DFT results

## AuAl2 in Fm-3m, dissolved Mn, rich limits set by the pure elements or spontaneous vacancies, ignoring other compounds
RPBE on r2SCAN geometries results
remark: the same calculation in r2SCAN missed its lab check
equilibrium activation energy Q for diffusion via Al vacancies in the Au-rich limit, measured from its lowest-energy site: 1.70 eV
equilibrium Ea for Al-vacancy-assisted diffusion from the ground-state site, Al-rich: 2.70 eV

## intermetallic PtAl₂ in Fm3̄m, solute Si atoms, chemical-potential range limited by precipitation of the pure elements or by vacancies forming spontaneously, without other compounds as competing phases
r²SCAN results
remark: this method missed its lab check
equilibrium activation energy Q for diffusion via Al vacancies in the Pt-rich limit, measured from its lowest-energy site: 2.40 eV
equilibrium Ea for Al-vacancy-assisted diffusion from the ground-state site, Al-rich: 5.11 eV

## NbAl3 in I4/mmm, dissolved Ru, rich limits set by the pure elements or spontaneous vacancies, ignoring other compounds
PBEsol on r2SCAN geometries results
remark: the same calculation in r2SCAN missed its lab check; this route is in doubt
equilibrium activation energy Q for diffusion via Al vacancies in the Nb-rich limit, measured from its lowest-energy site: 2.89 eV
equilibrium Ea for Al-vacancy-assisted diffusion from the ground-state site, Al-rich: 5.72 eV